Calculated properties

When the beryllium carbonate (101) surface [I4₁/acd, No. 142] is calculated with band alignment in G0W0 (on r²SCAN's bands), the ionisation energy by G0W0 at the most stable face is 11.24 eV and the electron affinity by G0W0 at the most stable face is 1.12 eV.